Computed values

Q: What does rVV10 give for WNb3Se4Te4 (P3m1) (remark: doubtful)?
A: The electronic density of states near the Fermi level (within about 0.4 eV) is 0.645 states/eV per atom.